Computed values

At the r2SCAN level, a neutral germanium vacancy (V_Ge) (site 3 of 3) in Sn2Si6C5Ge3 [Pm, No. 6] (32-site supercell) shows a mean radial shift ⟨Δr⟩ of the defect's first neighbours (negative if inward) of -0.284 Å and a largest displacement magnitude among host-lattice atoms of 0.386 Å.
According to r²SCAN+D3(BJ), a neutral Zr vacancy in HfZrSe3Te [P-3m1] (36-atom cell) has a mean radial shift ⟨Δr⟩ of the defect's first neighbours (negative if inward) of 0.338 Å and a largest displacement magnitude among host-lattice atoms of 0.835 Å.
At the r2SCAN level, a neutral Hg vacancy in NaHgSe [C2/m] (24-atom cell) (remark: doubtful: the cell, or its vacuum, may be too small for this result) shows a mean radial shift ⟨Δr⟩ of the defect's first neighbours (negative if inward) of 0.506 Å and a largest displacement magnitude among host-lattice atoms of 0.864 Å.
At the r2SCAN level, neutral antisite zinc on the gold sublattice (Zn_Au) (12-fold site) in LaAu9Zn3 [P-1, No. 2] (26-site supercell) shows a mean radial shift ⟨Δr⟩ of the defect's first neighbours (negative if inward) of -0.050 Å and a largest displacement magnitude among host-lattice atoms of 0.304 Å.
According to r2SCAN, neutral antisite vanadium on the silicon sublattice (site 6 of 6) in V2Co3NiSi6 [R3m, No. 160] (36-site supercell) has a mean radial shift ⟨Δr⟩ of the defect's first neighbours (negative if inward) of 0.011 Å and a largest displacement magnitude among host-lattice atoms of 0.079 Å.
At the r2SCAN level, a neutral Al vacancy (next to 10 Al and 2 Ti) in TiAl6 [C2/m] (56-atom cell) shows a mean radial shift ⟨Δr⟩ of the defect's first neighbours (negative if inward) of -0.015 Å and a largest displacement magnitude among host-lattice atoms of 0.051 Å.
According to r2SCAN, a neutral zinc vacancy (V_Zn) (site 7 of 7) in MgZn7S5Se3 [Cm, No. 8] (32-site supercell) has a mean radial shift ⟨Δr⟩ of the defect's first neighbours (negative if inward) of 0.001 Å and a largest displacement magnitude among host-lattice atoms of 0.119 Å.
At the r2SCAN level, a neutral aluminum vacancy (V_Al) (next to 5 Ag, 3 Al and 4 Cu) in Ag2CuAl4 [Imm2, No. 44] (35-site supercell) shows a mean radial shift ⟨Δr⟩ of the defect's first neighbours (negative if inward) of -0.034 Å and a largest displacement magnitude among host-lattice atoms of 0.441 Å.
At the r2SCAN level, neutral antisite zinc on the copper sublattice (Zn_Cu) in BaCuZnAl [R3m, No. 160] (32-site supercell) shows a mean radial shift ⟨Δr⟩ of the defect's first neighbours (negative if inward) of 0.027 Å and a largest displacement magnitude among host-lattice atoms of 0.040 Å.
According to r2SCAN, neutral antisite aluminum on the indium sublattice (Al_In) (site 2 of 2) in In3Ga3Al2P8 [Pmm2, No. 25] (64-site supercell) has a mean radial shift ⟨Δr⟩ of the defect's first neighbours (negative if inward) of -0.144 Å and a largest displacement magnitude among host-lattice atoms of 0.152 Å.
According to r²SCAN+rVV10, a neutral molybdenum vacancy (V_Mo) (site 2 of 3) in TiMo3Se4Te4 [P3m1, No. 156] (36-site supercell) has a mean radial shift ⟨Δr⟩ of the defect's first neighbours (negative if inward) of 0.067 Å and a largest displacement magnitude among host-lattice atoms of 0.235 Å.
At the r2SCAN level, a neutral hydrogen vacancy (V_H) in BaHAt [P4/nmm, No. 129] (24-site supercell) shows a mean radial shift ⟨Δr⟩ of the defect's first neighbours (negative if inward) of 0.045 Å and a largest displacement magnitude among host-lattice atoms of 0.045 Å.
According to r2SCAN, a neutral iron vacancy (V_Fe) in ZrFe [Pm-3m, No. 221] (32-site supercell) has a mean radial shift ⟨Δr⟩ of the defect's first neighbours (negative if inward) of -0.042 Å and a largest displacement magnitude among host-lattice atoms of 0.042 Å.
At the r2SCAN level, a neutral hafnium vacancy (V_Hf) in Hf3Ti2Pt3 [P63/mcm, No. 193] (32-site supercell) shows a mean radial shift ⟨Δr⟩ of the defect's first neighbours (negative if inward) of 0.042 Å and a largest displacement magnitude among host-lattice atoms of 0.104 Å.
At the r2SCAN level, a neutral oxygen vacancy (V_O) in Ba6In2O [P21/c, No. 14] (36-site supercell) shows a mean radial shift ⟨Δr⟩ of the defect's first neighbours (negative if inward) of 0.179 Å and a largest displacement magnitude among host-lattice atoms of 0.202 Å.
According to r2SCAN, a neutral platinum vacancy (V_Pt) (next to 8 Pt and 4 Rh) in Rh3Pt5 [C2, No. 5] (32-site supercell) has a mean radial shift ⟨Δr⟩ of the defect's first neighbours (negative if inward) of -0.061 Å and a largest displacement magnitude among host-lattice atoms of 0.083 Å.
According to r2SCAN, a neutral gold vacancy (V_Au) in HfPdAu2 [Pmmn, No. 59] (32-site supercell) has a mean radial shift ⟨Δr⟩ of the defect's first neighbours (negative if inward) of -0.050 Å and a largest displacement magnitude among host-lattice atoms of 0.123 Å.
At the PBEsol level, neutral antisite barium on the praseodymium sublattice (Ba_Pr) in Ba2PrSbO6 [R-3, No. 148] (40-site supercell) shows a mean radial shift ⟨Δr⟩ of the defect's first neighbours (negative if inward) of 0.153 Å and a largest displacement magnitude among host-lattice atoms of 0.232 Å.
According to r2SCAN, neutral antisite molybdenum on the tantalum sublattice (Mo_Ta) (site 4 of 5) in Ta7Mo [Pmmm, No. 47] (32-site supercell) (remark: doubtful: the result may have an error that comes from the set-up or the analysis) has a mean radial shift ⟨Δr⟩ of the defect's first neighbours (negative if inward) of -0.014 Å.
At the r2SCAN level, neutral antisite scandium on the zinc sublattice (Sc_Zn) (site 2 of 3) in Sc3Pd2Zn7 [C2/m, No. 12] (36-site supercell) shows a mean radial shift ⟨Δr⟩ of the defect's first neighbours (negative if inward) of 0.081 Å and a largest displacement magnitude among host-lattice atoms of 0.151 Å.
At the HSE06 level, a neutral aluminum vacancy (V_Al) (site 3 of 3) in GaAlO3 [Cm, No. 8] (30-site supercell) shows a mean radial shift ⟨Δr⟩ of the defect's first neighbours (negative if inward) of 0.059 Å and a largest displacement magnitude among host-lattice atoms of 0.255 Å.
According to r2SCAN, a neutral aluminum vacancy (V_Al) in MnCo2Al [P4/mmm, No. 123] (32-site supercell) has a mean radial shift ⟨Δr⟩ of the defect's first neighbours (negative if inward) of -0.144 Å and a largest displacement magnitude among host-lattice atoms of 0.144 Å.
At the r2SCAN level, a neutral lanthanum vacancy (V_La) (next to 10 Ge, 4 Pd and 1 Rh) in La2RhPdGe4 [Pm, No. 6] (32-site supercell) shows a mean radial shift ⟨Δr⟩ of the defect's first neighbours (negative if inward) of -0.008 Å and a largest displacement magnitude among host-lattice atoms of 0.077 Å.
At the r2SCAN level, a neutral Ni vacancy (14-fold site) in Ru2CoNi2Al5 [P4mm] (40-atom cell) shows a mean radial shift ⟨Δr⟩ of the defect's first neighbours (negative if inward) of -0.010 Å and a largest displacement magnitude among host-lattice atoms of 0.046 Å.
According to r2SCAN, neutral antisite antimony on the copper sublattice (Sb_Cu) in Zr5CuSb3 [P63/mcm, No. 193] (36-site supercell) has a mean radial shift ⟨Δr⟩ of the defect's first neighbours (negative if inward) of 0.090 Å and a largest displacement magnitude among host-lattice atoms of 0.116 Å.
At the r2SCAN level, neutral antisite zinc on the zirconium sublattice (Zn_Zr) in Zr2Zn3Al3 [Pmmm, No. 47] (32-site supercell) shows a mean radial shift ⟨Δr⟩ of the defect's first neighbours (negative if inward) of -0.034 Å and a largest displacement magnitude among host-lattice atoms of 0.059 Å.
According to r2SCAN, a neutral rubidium vacancy (V_Rb) (6-fold site) in Rb4MnBr6 [R-3c, No. 167] (44-site supercell) has a mean radial shift ⟨Δr⟩ of the defect's first neighbours (negative if inward) of -0.005 Å and a largest displacement magnitude among host-lattice atoms of 0.145 Å.
At the r2SCAN level, neutral antisite palladium on the cobalt sublattice (Pd_Co) in La2CoPdC [P4/mmm, No. 123] (30-site supercell) shows a mean radial shift ⟨Δr⟩ of the defect's first neighbours (negative if inward) of 0.182 Å and a largest displacement magnitude among host-lattice atoms of 0.184 Å.
According to r2SCAN, neutral antisite arsenic on the gallium sublattice (As_Ga) (site 1 of 4) in Ga2AlN2As [Pm, No. 6] (24-site supercell) has a mean radial shift ⟨Δr⟩ of the defect's first neighbours (negative if inward) of 0.133 Å and a largest displacement magnitude among host-lattice atoms of 0.631 Å.
According to r2SCAN, a neutral zirconium vacancy (V_Zr) (site 2 of 3) in Zr8NO3 [C2/m, No. 12] (36-site supercell) has a mean radial shift ⟨Δr⟩ of the defect's first neighbours (negative if inward) of 0.132 Å and a largest displacement magnitude among host-lattice atoms of 0.146 Å.
At the r²SCAN+D3(BJ) level, a neutral lanthanum vacancy (V_La) in LaI2 [Cm, No. 8] (36-site supercell) shows a mean radial shift ⟨Δr⟩ of the defect's first neighbours (negative if inward) of 0.034 Å and a largest displacement magnitude among host-lattice atoms of 0.172 Å.
At the r²SCAN+D3(BJ) level, a neutral sulfur vacancy (V_S) (site 5 of 6) in TiSn3S6Te2 [P3m1, No. 156] (36-site supercell) shows a mean radial shift ⟨Δr⟩ of the defect's first neighbours (negative if inward) of 0.069 Å and a largest displacement magnitude among host-lattice atoms of 0.627 Å.